Q: What does PET-OMAD-S (machine-learned potential) give for the point defect Ge_In× in ZnIn₂GeO₆ (space group C2/m) (40-atom supercell, referenced to the pure elements)?
A: The defect formation energy is 0.68 eV.

Q: What does DFT (PBEsol) give for Ti₂Pt₃Zn₂ (space group R3̄m)?
A: The formation energy is -0.69 eV per atom.